Formula, Symmetry, Method, Shear modulus (Hill average) [GPa], Young's modulus (Hill average) [GPa], Poisson's ratio (Hill average), Vickers hardness (empirical estimate) [GPa], Longitudinal speed of sound in a polycrystal [km/s], Transverse speed of sound in a polycrystal [km/s]
Ga2B4AsSb5, "Pmm2, No. 25", MACE-MPA-0 (machine-learned potential), 37.43, 98.44, 0.315, 5.652, 4.888, 2.540